Computed values

With rev-vdW-DF2, we obtain for WAsI (Pm) a volume of 23.4 Å³ per atom.
Calculations on Cd3Zn3SSe5 (P3m1) with optB88-vdW yield an energy of formation of -0.68 eV per atom.
Calculations on Au4AgPdSn6 (P3m1) with PBEsol yield a density of 10.80 g/cm³, a mean distance to the nearest neighbour of 2.787 Å, a lattice constant a of 4.269 Å, a lattice constant c of 16.70 Å and a mean distance from the Pd site to its 8 nearest neighbours of 2.752 Å.
With B3PW91, we obtain for ZrSSe (P3m1) a computed band gap of 1.48 eV. In experiments on ZrSSe (P-3m1), the band gap is 1.46 eV (single crystal, n-type, approximate).
With PBEsol, we obtain for SiO2 (Fddd) (+0.5% equibiaxial strain in (001)) a longest distance from Si to its first shell of neighbours of 1.627 Å and a strain normal to the (001) plane of -0.589 %.
With PBE, we obtain for FeNiN (P4/mmm) (+1% equibiaxial strain in (001)) a volume of 9.9 Å³ per atom.
With PBE0@PBE, we obtain for ordered GeSe0.5Te0.5 (Cm) (-1% equibiaxial strain in (010)) a computed smallest direct gap of 1.486 eV.
With PBE, we obtain for Ge5HfN8 (Pm) a mean electron mass of 0.24 electron masses.
With PBE, we obtain for InGaAlSb3 (P3m1) a bulk modulus of 43 GPa.
With PBEsol, we obtain for a nanosheet of GaSe (-0.8% in-plane biaxial strain) (remark: without LO-TO splitting) a top optical phonon of 316 cm⁻¹.
With PBEsol, we obtain for ordered Ta0.5Nb0.5Mo (C2/m) a density of states within about 0.2 eV of the Fermi level of 0.652 states/eV per atom, a mean Fermi velocity of 6.682 10⁵ m/s, a Drude plasma energy (mean over directions) of 8.019 eV and a resistivity times mean free path, ρλ (mean over directions) of 6.609 10⁻¹⁶ Ω m².
With PBE, we obtain for B2 CoAl (remark: without LO-TO splitting) a top optical phonon of 327 cm⁻¹.
With PBE, we obtain for Ge2SiN4 (P2_1/m) (-2.4% equibiaxial strain in (010)) a mean in-plane stress, positive in tension of -10.94 GPa.
Calculations on MoOS (F-43m) (sheared by +5.4% between the [001] and [110] axes) with PBE0@PBE yield a largest spin moment on one atom of 1.696 μB.
Calculations on KS (P6_3/mmc) with HSE06 yield a computed smallest direct gap of 2.705 eV.
Calculations on Sn2OF2 (C2/m) (-2.25% uniaxial strain along [001], other dimensions held) with rev-vdW-DF2 (remark: doubtful: the k-points may have missed a band edge, or a crossing of bands) yield a hole mass (harmonic mean over directions) of 0.953 m_e.